DFT-r2SCAN run on Na2Fe2SeS3 in P21 finished: ΔH_f = -0.88 eV per atom
DFT-r2SCAN run on tetragonal LaFe₂P₂ in I4/mmm finished: ΔH_f = -0.92 eV per atom
DFT-PBE run on orthorhombic NiPdPt in Pmmm finished: ΔH_f = -0.02 eV per atom
DFT-PBE run on tetragonal K₂BaSn₄ in I4/mcm finished: ΔH_f = -0.38 eV per atom
DFT-r2SCAN run on tetragonal KMnGe in P4/nmm finished: ΔH_f = -0.19 eV per atom
DFT-r2SCAN run on hexagonal Hf₂CuAl₃ in P6₃/mmc finished: ΔH_f = -0.50 eV per atom
DFT-PBE run on CaNiCr2O6 in C2/c finished: ΔH_f = -1.90 eV per atom
DFT-r2SCAN run on orthorhombic ordered Zr₀.₅Ti₀.₅Si in Pmc2₁ finished: ΔH_f = -0.84 eV per atom
r2SCAN+rVV10 run on Rb2NiF6 in Fm-3m finished: ΔH_f = -2.53 eV per atom
DFT-r2SCAN run on trigonal CuInF₆ in P3̄1c finished: ΔH_f = -2.22 eV per atom
DFT-r2SCAN run on Zr₂BS MAX phase, NSP calculation finished: ΔH_f = -1.38 eV per atom
r2SCAN+U run on cubic LiCoCr₄O₈ in F4̄3m finished: ΔH_f = -2.19 eV per atom
DFT-r2SCAN run on rhombohedral ThZrPt₂Sn₂ in R3m finished: ΔH_f = -1.14 eV per atom
DFT-r2SCAN run on tetragonal Re₄CoSi in I422 finished: ΔH_f = -0.11 eV per atom
DFT-r2SCAN run on monoclinic NaCoSnO₄ in P2₁/c finished: ΔH_f = -1.67 eV per atom
r2SCAN+rVV10 run on MnSnO4 in I41md finished: ΔH_f = -1.95 eV per atom
DFT-PBE run on orthorhombic Ca₃AsN in Pnma finished: ΔH_f = -1.09 eV per atom
DFT-r2SCAN run on hexagonal Ti₂GeN in P6₃/mmc finished: ΔH_f = -1.30 eV per atom
DFT-PBE run on Ag2MnF6 in P-3m1 finished: ΔH_f = -1.76 eV per atom
r2SCAN+U run on monoclinic LiCaNiF₆ in C2/c finished: ΔH_f = -2.97 eV per atom
r2SCAN+rVV10 run on tetragonal chromium(II) orthosilicate in I4₁/amd finished: ΔH_f = -2.39 eV per atom
r2SCAN+rVV10 run on Hg2Cd3S4Cl2 in Cm finished: ΔH_f = -0.69 eV per atom
DFT-PBEsol run on UO2Cl in Cmcm finished: ΔH_f = -2.74 eV per atom; vs measured: UO2Cl (phase not stated): formation enthalpy = -1169.4 kJ/mol (298 K)
DFT-PBE run on orthorhombic RbSmCdTe₃ in Cmcm finished: ΔH_f = -1.09 eV per atom
HSEsol run on orthorhombic TlAuS₂ in Pmmm finished: ΔH_f = -0.15 eV per atom
DFT-r2SCAN run on orthorhombic Y₃Ge₅ finished: ΔH_f = -0.77 eV per atom
DFT-r2SCAN run on tetragonal SrFeO₂F in P4/mmm finished: ΔH_f = -2.63 eV per atom
HSEsol run on TlGaTe2 in I4/mcm finished: ΔH_f = -0.43 eV per atom
DFT-r2SCAN run on orthorhombic Lu₂Ru₃Si₅ in Ibam finished: ΔH_f = -0.85 eV per atom
DFT-r2SCAN run on rhombohedral LiTaSe₂ in R3m finished: ΔH_f = -1.13 eV per atom
DFT-HSE06 run on monoclinic LiY₂CuSe₄ in Pm finished: ΔH_f = -1.67 eV per atom
DFT-r2SCAN run on Y4MgSe3S4 in Cm finished: ΔH_f = -2.17 eV per atom